Relaxed structures from a DFT study of these cases:
- bis(ethylcyclopentadienyl)ruthenium adsorbed on β-Si3N4(0001) with 6.0 Si-H and 6.0 NH per nm²
- the reaction Si-H* + Ru(EtCp)2 → Si-Ru(EtCp)* + EtCpH (Ru(EtCp)2 = bis(ethylcyclopentadienyl)ruthenium) on β-Si3N4(0001) with 6.0 Si-H and 6.0 NH per nm²
- the reaction N-H* + Ru(EtCp)2 → N-Ru(EtCp)* + EtCpH (Ru(EtCp)2 = bis(ethylcyclopentadienyl)ruthenium) on β-Si3N4(0001) with 6.0 Si-H and 6.0 NH per nm²

They can include metastable forms and reference structures, such as a clean host or a free molecule. Learned potentials proposed many of the starting structures, and made any amorphous part.

A slab (C14H54N60RuSi45), relaxed in r2SCAN+rVV10 with the first 60 atoms held:
174
Lattice="13.1581 0 0 -6.5791 11.3953 0 0 0 30" pbc="T T F"
H 10.907 0.976 6
H 6.859 1.361 6
H 1.971 1.461 6
H 4.328 4.775 6
H 0.28 5.159 6
H 8.55 5.26 6
H -2.251 8.573 6
H 6.859 8.958 6
H 1.971 9.058 6
H 4.546 1.866 6.36
H -0.657 2.727 6.36
H 9.268 3.005 6.359
H -2.033 5.664 6.36
H 5.922 6.525 6.36
H 2.69 6.803 6.359
H 4.546 9.463 6.36
H -0.657 10.323 6.36
H -3.89 10.602 6.359
N 8.772 0 7.197
Si 10.487 0.212 7.197
Si 7.731 1.378 7.197
Si 1.52 2.207 7.197
N -0.203 2.392 7.197
N 4.609 2.426 7.197
N 8.752 2.779 7.197
N 2.193 3.798 7.197
Si 3.908 4.011 7.197
Si 1.152 5.177 7.197
Si 8.099 6.006 7.197
N -1.97 6.225 7.197
N 6.376 6.19 7.197
N 2.173 6.577 7.197
N -4.386 7.597 7.197
Si -2.672 7.809 7.197
Si 7.731 8.975 7.197
Si 1.52 9.804 7.197
N -0.203 9.989 7.197
N 4.609 10.023 7.197
N -4.406 10.375 7.197
N 4.386 0 8.649
N 10.985 1.02 8.649
N 1.97 1.372 8.649
N 6.782 1.406 8.649
Si 5.059 1.591 8.649
Si -1.152 2.42 8.649
Si 9.251 3.586 8.649
N -2.193 3.798 8.649
N 4.406 4.818 8.649
N 0.203 5.205 8.649
N 8.549 5.171 8.649
Si -1.52 5.39 8.649
Si 5.427 6.218 8.649
Si 2.672 7.384 8.649
N 4.386 7.597 8.649
N -2.173 8.617 8.649
N 1.97 8.969 8.649
N 6.782 9.003 8.649
Si 5.059 9.188 8.649
Si -1.152 10.017 8.649
Si -3.908 11.183 8.649
N 8.772 0.001 10.109
Si 10.489 0.201 10.094
Si 7.74 1.386 10.092
Si 1.511 2.212 10.094
N -0.217 2.393 10.103
N 4.616 2.413 10.104
N 8.759 2.792 10.104
N 2.193 3.8 10.111
Si 3.91 4 10.095
Si 1.16 5.184 10.094
Si 8.088 6.01 10.094
N -1.962 6.212 10.104
N 6.36 6.189 10.104
N 2.181 6.589 10.103
N -4.386 7.597 10.111
Si -2.67 7.799 10.094
Si 7.738 8.981 10.094
Si 1.509 9.809 10.091
N -0.219 9.99 10.107
N 4.616 10.01 10.104
N -4.399 10.388 10.105
N 10.964 1.022 11.532
N 1.987 1.396 11.534
N 6.791 1.384 11.529
N 4.384 4.82 11.534
N 0.213 5.186 11.534
N 8.561 5.19 11.534
N -2.199 8.621 11.533
N 1.989 8.989 11.527
N 6.788 8.969 11.529
Si 5.075 1.59 11.57
Si -1.16 2.406 11.567
Si 9.242 3.602 11.568
Si -1.503 5.389 11.568
Si 5.419 6.203 11.569
Si 2.663 7.399 11.567
Si 5.076 9.184 11.568
Si -1.161 10.002 11.574
Si -3.919 11.199 11.57
N 4.385 0 11.687
N -2.194 3.798 11.682
N 4.384 7.595 11.685
N -1.978 6.29 12.95
N -4.482 10.347 12.947
Si 10.479 0.253 13.004
Si 7.702 1.345 12.998
Si 1.561 2.2 13.008
N -0.144 2.366 12.951
N 4.607 2.493 12.955
N 8.696 2.742 12.951
Si 3.898 4.053 13.009
Si 1.121 5.148 13.009
Si 8.142 5.998 13.008
N 6.435 6.16 12.954
N 2.114 6.546 12.955
Si -2.682 7.853 13.008
Si 7.695 8.947 13.004
Si 1.566 9.793 12.998
N -0.141 9.949 12.958
N 4.609 10.089 12.953
N 8.776 -0.001 13.15
N 2.194 3.802 13.161
N -4.387 7.601 13.163
H 4.539 1.937 13.799
H -0.601 2.681 13.797
H 9.204 2.971 13.795
H -2.02 5.737 13.796
H 5.979 6.484 13.797
H 2.631 6.771 13.795
H 4.566 9.539 13.801
H -0.6 10.186 13.83
H -4.12 10.688 13.828
H 10.945 1.044 14.167
H 6.785 1.349 14.157
H 2.004 1.402 14.172
H 4.368 4.841 14.171
H 0.204 5.163 14.172
H 8.588 5.197 14.171
H -2.194 8.627 14.167
H 2.023 8.992 14.154
H 6.783 8.963 14.171
H -2.285 11.244 14.724
H 0.172 8.604 15.592
H -3.874 9.277 15.717
C -2.658 11.172 15.738
H 1.29 11.176 15.697
H 5.744 1.856 15.899
H 4.277 2.761 16.223
H 3.085 9.525 16.298
C -3.507 10.138 16.256
H 3.673 11.192 16.395
C 4.95 1.998 16.639
C 0.006 8.863 16.628
C 1.536 10.976 16.743
C 4.188 0.719 16.784
C 2.978 10.472 16.833
H 8.022 0.534 17.271
H -1.35 7.225 17.332
C 0.561 9.996 17.31
Ru -1.622 10.13 17.33
C -0.796 8.126 17.551
C -3.759 10.436 17.628
H 6.145 3.413 17.76
C 5.549 2.518 17.939
H 3.271 10.301 17.871
C 3.508 0.249 17.953
H -4.36 9.846 18.303
H 6.19 1.76 18.395
H 4.772 2.776 18.661
C 0.094 9.942 18.663
C -0.743 8.794 18.812
H 3.515 0.727 18.92
H 0.337 10.656 19.437
H -1.249 8.488 19.715

A slab (C14H54N60RuSi45), relaxed in r2SCAN+rVV10 with the first 60 atoms held:
174
Lattice="13.1581 0 0 -6.5791 11.3953 0 0 0 30" pbc="T T F"
H 10.907 0.976 6
H 6.859 1.361 6
H 1.971 1.461 6
H 4.328 4.775 6
H 0.28 5.159 6
H 8.55 5.26 6
H -2.251 8.573 6
H 6.859 8.958 6
H 1.971 9.058 6
H 4.546 1.866 6.36
H -0.657 2.727 6.36
H 9.268 3.005 6.359
H -2.033 5.664 6.36
H 5.922 6.525 6.36
H 2.69 6.803 6.359
H 4.546 9.463 6.36
H -0.657 10.323 6.36
H -3.89 10.602 6.359
N 8.772 0 7.197
Si 10.487 0.212 7.197
Si 7.731 1.378 7.197
Si 1.52 2.207 7.197
N -0.203 2.392 7.197
N 4.609 2.426 7.197
N 8.752 2.779 7.197
N 2.193 3.798 7.197
Si 3.908 4.011 7.197
Si 1.152 5.177 7.197
Si 8.099 6.006 7.197
N -1.97 6.225 7.197
N 6.376 6.19 7.197
N 2.173 6.577 7.197
N -4.386 7.597 7.197
Si -2.672 7.809 7.197
Si 7.731 8.975 7.197
Si 1.52 9.804 7.197
N -0.203 9.989 7.197
N 4.609 10.023 7.197
N -4.406 10.375 7.197
N 4.386 0 8.649
N 10.985 1.02 8.649
N 1.97 1.372 8.649
N 6.782 1.406 8.649
Si 5.059 1.591 8.649
Si -1.152 2.42 8.649
Si 9.251 3.586 8.649
N -2.193 3.798 8.649
N 4.406 4.818 8.649
N 0.203 5.205 8.649
N 8.549 5.171 8.649
Si -1.52 5.39 8.649
Si 5.427 6.218 8.649
Si 2.672 7.384 8.649
N 4.386 7.597 8.649
N -2.173 8.617 8.649
N 1.97 8.969 8.649
N 6.782 9.003 8.649
Si 5.059 9.188 8.649
Si -1.152 10.017 8.649
Si -3.908 11.183 8.649
N 8.772 0 10.113
Si 10.488 0.202 10.094
Si 7.739 1.385 10.095
Si 1.51 2.211 10.095
N -0.217 2.392 10.103
N 4.616 2.413 10.106
N 8.761 2.791 10.104
N 2.192 3.798 10.111
Si 3.908 4.001 10.094
Si 1.16 5.184 10.094
Si 8.089 6.01 10.094
N -1.962 6.212 10.104
N 6.361 6.19 10.103
N 2.18 6.59 10.103
N -4.385 7.597 10.11
Si -2.669 7.799 10.094
Si 7.741 8.982 10.09
Si 1.509 9.808 10.094
N -0.219 9.989 10.102
N 4.614 10.011 10.102
N -4.397 10.389 10.107
N 10.965 1.022 11.534
N 1.987 1.392 11.535
N 6.794 1.384 11.535
N 4.375 4.829 11.53
N 0.214 5.186 11.535
N 8.563 5.189 11.533
N -2.196 8.62 11.533
N 1.983 8.986 11.533
N 6.787 8.974 11.521
Si 5.079 1.593 11.571
Si -1.159 2.406 11.568
Si 9.245 3.602 11.567
Si -1.502 5.391 11.57
Si 5.417 6.205 11.566
Si 2.663 7.399 11.568
Si 5.075 9.187 11.565
Si -1.159 10.002 11.568
Si -3.918 11.196 11.577
N 4.386 0 11.689
N -2.191 3.8 11.682
N 4.385 7.598 11.684
N -0.14 9.965 12.949
Si 10.479 0.254 13.007
Si 7.707 1.351 13.008
Si 1.565 2.197 13.01
N -0.142 2.366 12.951
N 4.619 2.504 12.951
N 8.704 2.744 12.951
Si 3.9 4.056 13.006
Si 1.123 5.146 13.008
Si 8.139 5.994 13.005
N 6.434 6.158 12.951
N -1.975 6.292 12.953
N 2.117 6.542 12.954
Si -2.683 7.855 13.009
Si 7.691 8.94 12.993
Si 1.564 9.795 13.005
N 4.61 10.09 12.952
N -4.481 10.34 12.958
N 8.777 0.001 13.16
N 2.196 3.799 13.161
N 8.769 7.597 13.16
H 4.729 2.016 13.83
H -0.598 2.69 13.794
H 9.206 2.982 13.797
H -2.015 5.742 13.801
H 5.979 6.485 13.794
H 2.627 6.775 13.796
H 4.552 9.53 13.793
H -0.566 10.374 13.771
H -4.045 10.594 13.838
H 6.756 8.936 14.138
H 10.951 1.039 14.171
H 1.998 1.391 14.172
H 6.795 1.369 14.172
H 4.371 4.837 14.172
H 0.207 5.159 14.172
H 8.584 5.197 14.172
H -2.218 8.641 14.169
H 2.012 8.995 14.168
H 4.289 0.02 14.381
C 4.523 0.105 15.433
H -4.569 8.463 15.687
H -0.854 9.647 15.846
H -5.921 10.801 15.755
H 3.553 2.043 16.016
C -1.286 10.572 16.204
C 4.148 1.185 16.294
H -3.294 6.601 16.367
C -4.68 9.109 16.545
C -5.395 10.346 16.582
H -1.902 7.64 16.673
Ru -3.291 10.72 17.039
C -2.61 6.954 17.143
H -2.06 6.089 17.518
C -1.192 11.062 17.543
C 4.68 0.912 17.59
H 1.533 10.645 17.685
C -4.125 8.862 17.842
C -5.286 10.874 17.904
H 0.865 0.406 18.254
C -3.364 7.647 18.271
H 4.564 1.532 18.467
H -0.443 9.35 18.549
C -0.402 10.439 18.648
C 1.056 10.905 18.631
H 7.696 0.593 18.746
H 9.089 6.937 18.723
C -4.506 9.961 18.677
H -2.67 7.932 19.068
H 1.626 10.443 19.439
H -0.863 10.686 19.608
H -4.239 10.077 19.718

A slab (C14H54N60RuSi45), relaxed in r2SCAN+rVV10 with the first 60 atoms held:
174
Lattice="13.1581 0 0 -6.5791 11.3953 0 0 0 30" pbc="T T F"
H 10.907 0.976 6
H 6.859 1.361 6
H 1.971 1.461 6
H 4.328 4.775 6
H 0.28 5.159 6
H 8.55 5.26 6
H -2.251 8.573 6
H 6.859 8.958 6
H 1.971 9.058 6
H 4.546 1.866 6.36
H -0.657 2.727 6.36
H 9.268 3.005 6.359
H -2.033 5.664 6.36
H 5.922 6.525 6.36
H 2.69 6.803 6.359
H 4.546 9.463 6.36
H -0.657 10.323 6.36
H -3.89 10.602 6.359
N 8.772 0 7.197
Si 10.487 0.212 7.197
Si 7.731 1.378 7.197
Si 1.52 2.207 7.197
N -0.203 2.392 7.197
N 4.609 2.426 7.197
N 8.752 2.779 7.197
N 2.193 3.798 7.197
Si 3.908 4.011 7.197
Si 1.152 5.177 7.197
Si 8.099 6.006 7.197
N -1.97 6.225 7.197
N 6.376 6.19 7.197
N 2.173 6.577 7.197
N -4.386 7.597 7.197
Si -2.672 7.809 7.197
Si 7.731 8.975 7.197
Si 1.52 9.804 7.197
N -0.203 9.989 7.197
N 4.609 10.023 7.197
N -4.406 10.375 7.197
N 4.386 0 8.649
N 10.985 1.02 8.649
N 1.97 1.372 8.649
N 6.782 1.406 8.649
Si 5.059 1.591 8.649
Si -1.152 2.42 8.649
Si 9.251 3.586 8.649
N -2.193 3.798 8.649
N 4.406 4.818 8.649
N 0.203 5.205 8.649
N 8.549 5.171 8.649
Si -1.52 5.39 8.649
Si 5.427 6.218 8.649
Si 2.672 7.384 8.649
N 4.386 7.597 8.649
N -2.173 8.617 8.649
N 1.97 8.969 8.649
N 6.782 9.003 8.649
Si 5.059 9.188 8.649
Si -1.152 10.017 8.649
Si -3.908 11.183 8.649
N 8.772 0.001 10.111
Si 10.488 0.202 10.094
Si 7.739 1.387 10.093
Si 1.509 2.211 10.095
N -0.219 2.393 10.104
N 4.616 2.413 10.101
N 8.76 2.792 10.104
N 2.193 3.799 10.112
Si 3.909 4 10.094
Si 1.159 5.184 10.094
Si 8.088 6.01 10.094
N -1.963 6.213 10.103
N 6.361 6.19 10.103
N 2.181 6.588 10.102
N -4.386 7.597 10.111
Si -2.67 7.8 10.095
Si 7.739 8.981 10.094
Si 1.509 9.809 10.09
N -0.219 9.989 10.107
N 4.617 10.011 10.103
N -4.399 10.388 10.106
N 10.962 1.023 11.533
N 1.982 1.393 11.535
N 6.79 1.386 11.531
N 4.385 4.821 11.533
N 0.211 5.187 11.534
N 8.56 5.189 11.535
N -2.199 8.621 11.535
N 1.992 8.988 11.522
N 6.789 8.973 11.531
Si 5.075 1.592 11.567
Si -1.163 2.408 11.567
Si 9.24 3.601 11.57
Si -1.505 5.39 11.568
Si 5.419 6.204 11.568
Si 2.665 7.398 11.565
Si 5.076 9.186 11.567
Si -1.159 10.001 11.577
Si -3.919 11.199 11.572
N 4.386 0 11.689
N 10.962 3.8 11.682
N 4.386 7.595 11.684
N 4.597 2.493 12.947
Si 10.476 0.254 13.005
Si 7.695 1.346 13.007
Si 1.555 2.2 13.008
N -0.15 2.368 12.951
N 8.695 2.74 12.953
Si 3.892 4.054 13.004
Si 1.119 5.15 13.008
Si 8.14 5.997 13.008
N 6.434 6.16 12.954
N -1.978 6.291 12.952
N 2.116 6.544 12.951
Si -2.685 7.854 13.01
Si 7.696 8.946 13.007
Si 1.569 9.787 12.994
N -0.136 9.943 12.958
N 4.607 10.09 12.951
N -4.477 10.345 12.952
N 2.19 3.802 13.161
N 8.769 7.599 13.162
N 2.194 11.393 13.159
H 4.446 1.917 13.765
H -0.607 2.684 13.797
H 9.188 2.982 13.803
H -2.031 5.734 13.794
H 5.977 6.486 13.796
H 2.631 6.773 13.792
H 4.553 9.534 13.795
H -0.573 10.197 13.837
H -4.097 10.675 13.83
H 2.036 8.982 14.142
H 10.944 1.038 14.172
H 1.995 1.402 14.172
H 6.779 1.353 14.163
H 4.363 4.842 14.168
H 0.203 5.167 14.171
H 8.587 5.196 14.172
H -2.205 8.632 14.173
H 6.783 8.963 14.173
H -2.141 11.312 14.4
C 4.25 0.101 15.448
H 1.553 10.856 15.654
H 5.206 2.104 15.803
H 0.231 8.514 15.905
H -3.474 9.676 16.085
C 4.645 1.263 16.185
H 9.131 1.525 16.189
C -3.05 10.637 16.336
H 7.536 2.23 16.457
C 1.071 10.49 16.548
C 0.373 9.25 16.682
C 8.488 1.996 16.938
Ru -1.013 10.894 17.066
H 8.962 2.931 17.242
C 4.182 1.125 17.531
H 3.123 3.668 17.587
C -3.089 11.27 17.616
C 1.03 11.177 17.804
C -0.106 9.162 18.024
C 8.278 1.078 18.137
H -0.676 8.346 18.443
H 5.258 2.684 18.485
H -3.556 10.872 18.505
H 9.25 0.86 18.597
C 4.306 2.158 18.603
C 3.152 3.162 18.554
H 2.194 2.658 18.694
C 0.299 10.346 18.713
H 7.689 1.591 18.903
H 3.256 3.919 19.333
H 4.336 1.668 19.58
H 0.091 10.583 19.746

A slab (C14H54N60RuSi45), relaxed in r2SCAN+rVV10 with the first 60 atoms held:
174
Lattice="13.1581 0 0 -6.5791 11.3953 0 0 0 30" pbc="T T F"
H 10.907 0.976 6
H 6.859 1.361 6
H 1.971 1.461 6
H 4.328 4.775 6
H 0.28 5.159 6
H 8.55 5.26 6
H -2.251 8.573 6
H 6.859 8.958 6
H 1.971 9.058 6
H 4.546 1.866 6.36
H -0.657 2.727 6.36
H 9.268 3.005 6.359
H -2.033 5.664 6.36
H 5.922 6.525 6.36
H 2.69 6.803 6.359
H 4.546 9.463 6.36
H -0.657 10.323 6.36
H -3.89 10.602 6.359
N 8.772 0 7.197
Si 10.487 0.212 7.197
Si 7.731 1.378 7.197
Si 1.52 2.207 7.197
N -0.203 2.392 7.197
N 4.609 2.426 7.197
N 8.752 2.779 7.197
N 2.193 3.798 7.197
Si 3.908 4.011 7.197
Si 1.152 5.177 7.197
Si 8.099 6.006 7.197
N -1.97 6.225 7.197
N 6.376 6.19 7.197
N 2.173 6.577 7.197
N -4.386 7.597 7.197
Si -2.672 7.809 7.197
Si 7.731 8.975 7.197
Si 1.52 9.804 7.197
N -0.203 9.989 7.197
N 4.609 10.023 7.197
N -4.406 10.375 7.197
N 4.386 0 8.649
N 10.985 1.02 8.649
N 1.97 1.372 8.649
N 6.782 1.406 8.649
Si 5.059 1.591 8.649
Si -1.152 2.42 8.649
Si 9.251 3.586 8.649
N -2.193 3.798 8.649
N 4.406 4.818 8.649
N 0.203 5.205 8.649
N 8.549 5.171 8.649
Si -1.52 5.39 8.649
Si 5.427 6.218 8.649
Si 2.672 7.384 8.649
N 4.386 7.597 8.649
N -2.173 8.617 8.649
N 1.97 8.969 8.649
N 6.782 9.003 8.649
Si 5.059 9.188 8.649
Si -1.152 10.017 8.649
Si -3.908 11.183 8.649
N 8.774 -0.001 10.111
Si 10.49 0.202 10.095
Si 7.741 1.385 10.09
Si 1.508 2.211 10.095
N -0.219 2.392 10.105
N 4.615 2.414 10.103
N 8.761 2.791 10.107
N 2.193 3.798 10.111
Si 3.909 4 10.094
Si 1.16 5.183 10.094
Si 8.089 6.009 10.095
N -1.964 6.212 10.105
N 6.362 6.19 10.103
N 2.182 6.589 10.103
N -4.387 7.597 10.111
Si -2.671 7.8 10.093
Si 7.739 8.983 10.094
Si 1.509 9.808 10.094
N -0.218 9.988 10.103
N 4.617 10.01 10.104
N -4.399 10.389 10.104
N 10.962 1.022 11.535
N 1.982 1.39 11.534
N 6.788 1.374 11.52
N 4.386 4.82 11.533
N 0.215 5.18 11.534
N 8.567 5.191 11.534
N -2.206 8.63 11.529
N 1.982 8.985 11.533
N 6.793 8.984 11.534
Si 5.076 1.591 11.566
Si -1.16 2.405 11.572
Si 9.239 3.599 11.577
Si -1.501 5.39 11.569
Si 5.42 6.204 11.568
Si 2.666 7.399 11.567
Si 5.077 9.188 11.569
Si -1.162 10.005 11.566
Si -3.916 11.198 11.568
N 4.385 0.002 11.684
N 10.964 3.798 11.69
N 4.388 7.597 11.682
N -1.956 6.306 12.947
Si 10.473 0.254 13.009
Si 7.693 1.338 12.993
Si 1.563 2.196 13.008
N -0.142 2.364 12.955
N 4.615 2.495 12.953
N 8.674 2.743 12.957
Si 3.9 4.052 13.008
Si 1.127 5.145 13.007
Si 8.146 5.996 13.009
N 6.438 6.163 12.952
N 2.123 6.539 12.95
Si -2.679 7.855 13.003
Si 7.702 8.945 13.007
Si 1.559 9.789 13.006
N -0.147 9.955 12.951
N 4.604 10.088 12.953
N -4.463 10.341 12.954
N 2.198 3.797 13.159
N -4.382 7.6 13.159
N 2.19 11.391 13.16
H 4.559 1.937 13.795
H -0.576 2.736 13.791
H 9.099 3.01 13.84
H -1.822 5.827 13.827
H 5.983 6.49 13.794
H 2.628 6.774 13.795
H 4.554 9.532 13.796
H -0.6 10.289 13.791
H -3.959 10.58 13.798
H 6.755 1.329 14.135
H 10.939 1.037 14.171
H 2.014 1.396 14.169
H 4.371 4.838 14.171
H 0.215 5.163 14.171
H 8.582 5.195 14.171
H -2.207 8.632 14.173
H 2.004 8.991 14.171
H 6.787 8.956 14.171
H 10.841 3.865 14.394
H 7.178 3.394 15.303
C -2.142 3.967 15.456
H -2.848 6.051 15.889
H 11.895 1.983 16.016
H 8.259 1.036 16.051
C -2.404 5.133 16.245
C -1.572 2.974 16.312
C 7.531 3.139 16.292
C 8.098 1.889 16.693
Ru 9.576 3.467 17.004
C 7.5 3.993 17.433
H 2.854 10.823 17.373
H 7.127 5.005 17.454
C -1.492 3.527 17.624
C -2.004 4.865 17.593
H 10.776 0.48 17.813
H -3.106 7.457 17.811
C 8.423 1.963 18.086
C 3.346 11.32 18.211
H -1.109 3.027 18.502
C 8.046 3.27 18.537
C -2.027 5.818 18.746
H 9.028 6.314 18.68
C -3.167 6.827 18.7
H -1.07 6.353 18.772
C 8.971 0.863 18.94
H 3.719 10.546 18.883
H 8.131 0.283 19.343
H 8.16 3.638 19.546
H -3.14 7.483 19.571
H -2.077 5.24 19.674
H 9.474 1.309 19.802

A slab (C14H54N60RuSi45), relaxed in r2SCAN+rVV10 with the first 60 atoms held:
174
Lattice="13.1581 0 0 -6.5791 11.3953 0 0 0 30" pbc="T T F"
H 10.907 0.976 6
H 6.859 1.361 6
H 1.971 1.461 6
H 4.328 4.775 6
H 0.28 5.159 6
H 8.55 5.26 6
H -2.251 8.573 6
H 6.859 8.958 6
H 1.971 9.058 6
H 4.546 1.866 6.36
H -0.657 2.727 6.36
H 9.268 3.005 6.359
H -2.033 5.664 6.36
H 5.922 6.525 6.36
H 2.69 6.803 6.359
H 4.546 9.463 6.36
H -0.657 10.323 6.36
H -3.89 10.602 6.359
N 8.772 0 7.197
Si 10.487 0.212 7.197
Si 7.731 1.378 7.197
Si 1.52 2.207 7.197
N -0.203 2.392 7.197
N 4.609 2.426 7.197
N 8.752 2.779 7.197
N 2.193 3.798 7.197
Si 3.908 4.011 7.197
Si 1.152 5.177 7.197
Si 8.099 6.006 7.197
N -1.97 6.225 7.197
N 6.376 6.19 7.197
N 2.173 6.577 7.197
N -4.386 7.597 7.197
Si -2.672 7.809 7.197
Si 7.731 8.975 7.197
Si 1.52 9.804 7.197
N -0.203 9.989 7.197
N 4.609 10.023 7.197
N -4.406 10.375 7.197
N 4.386 0 8.649
N 10.985 1.02 8.649
N 1.97 1.372 8.649
N 6.782 1.406 8.649
Si 5.059 1.591 8.649
Si -1.152 2.42 8.649
Si 9.251 3.586 8.649
N -2.193 3.798 8.649
N 4.406 4.818 8.649
N 0.203 5.205 8.649
N 8.549 5.171 8.649
Si -1.52 5.39 8.649
Si 5.427 6.218 8.649
Si 2.672 7.384 8.649
N 4.386 7.597 8.649
N -2.173 8.617 8.649
N 1.97 8.969 8.649
N 6.782 9.003 8.649
Si 5.059 9.188 8.649
Si -1.152 10.017 8.649
Si -3.908 11.183 8.649
N 8.772 -0.001 10.111
Si 10.488 0.203 10.095
Si 7.739 1.384 10.094
Si 1.509 2.213 10.089
N -0.219 2.393 10.107
N 4.617 2.414 10.103
N 8.76 2.79 10.105
N 2.192 3.8 10.111
Si 3.909 4 10.094
Si 1.159 5.185 10.095
Si 8.089 6.01 10.094
N -1.961 6.212 10.104
N 6.361 6.192 10.103
N 2.18 6.591 10.104
N -4.386 7.597 10.11
Si -2.669 7.798 10.094
Si 7.739 8.982 10.094
Si 1.509 9.808 10.094
N -0.218 9.988 10.104
N 4.616 10.011 10.103
N -4.398 10.387 10.102
N 10.958 1.025 11.534
N 1.994 1.392 11.519
N 6.787 1.373 11.529
N 4.384 4.821 11.533
N 0.213 5.183 11.536
N 8.564 5.193 11.534
N -2.195 8.62 11.533
N 1.981 8.988 11.535
N 6.79 8.985 11.533
Si 5.075 1.588 11.566
Si -1.158 2.403 11.577
Si 9.24 3.602 11.57
Si -1.503 5.39 11.571
Si 5.417 6.206 11.567
Si 2.662 7.4 11.569
Si 5.075 9.189 11.568
Si -1.16 10.002 11.568
Si -3.915 11.197 11.565
N -2.192 3.798 11.69
N 4.384 7.598 11.682
N -2.194 11.393 11.684
N 8.676 2.75 12.948
Si 10.473 0.258 13.009
Si 7.695 1.349 13.004
Si 1.573 2.192 12.992
N -0.134 2.343 12.958
N 4.609 2.492 12.951
Si 3.899 4.052 13.006
Si 1.121 5.145 13.01
Si 8.137 6 13.007
N 6.432 6.166 12.951
N -1.977 6.293 12.954
N 2.119 6.539 12.953
Si -2.685 7.853 13.007
Si 7.698 8.948 13.007
Si 1.56 9.795 13.007
N -0.145 9.958 12.954
N 4.601 10.09 12.951
N -4.467 10.345 12.952
N 8.768 0.003 13.16
N 2.196 3.797 13.162
N -4.388 7.601 13.159
H 4.547 1.933 13.792
H -0.576 2.586 13.839
H 9.029 3.101 13.828
H -2.092 5.729 13.786
H 5.976 6.483 13.796
H 2.622 6.777 13.798
H 4.547 9.533 13.794
H -0.603 10.276 13.798
H -3.956 10.576 13.794
H 2.05 1.382 14.131
H 10.951 1.035 14.171
H 6.785 1.369 14.173
H 4.368 4.837 14.172
H 0.211 5.156 14.174
H 8.577 5.201 14.171
H -2.217 8.643 14.169
H 2.008 8.996 14.172
H 6.782 8.964 14.171
H 10.973 3.692 14.384
H 0.068 0.756 15.442
C 10.784 3.802 15.443
H 1.52 2.997 15.847
H 9.445 2.064 15.898
H -1.22 5.648 15.978
C 9.958 2.95 16.243
C -1.872 4.844 16.284
C 0.167 1.291 16.375
C 0.939 2.475 16.592
H 2.46 4.886 16.905
Ru -1.161 2.912 17.009
H 0.882 5.569 17.292
C -0.446 0.937 17.613
C 9.952 3.454 17.583
C -2.381 4.624 17.597
C 1.803 5.178 17.727
H 12.07 0.085 17.777
H 8.341 1.143 17.812
C 0.805 2.862 17.964
H 2.297 5.981 18.276
H -2.185 5.238 18.464
C -0.054 1.901 18.59
C 1.502 3.998 18.643
H 9.863 0.883 18.663
C 8.916 1.425 18.695
C 9.164 2.927 18.74
H 8.201 3.452 18.77
H 2.441 3.624 19.071
H 0.893 4.328 19.49
H 8.357 1.097 19.572
H -0.348 1.908 19.629
H 9.684 3.192 19.665
